Computed values

When 1,2,4-triazole adsorbed on methylated amorphous SiO2 (a model of SiOCH), with 2.8 Si-CH3 and 1.4 OH per nm² (1.45 nm² cell, gas at 10 Pa) is calculated with transition-state theory on optB88-vdW//r2SCAN+rVV10 (remark: not checked against measurements; one patch of a glass that a learned potential made; the slab may have a lower form), the log10 of the equilibrium fractional coverage of the molecular (non-dissociated) precursor state at 250 °C, ignoring its reactions is -3.1.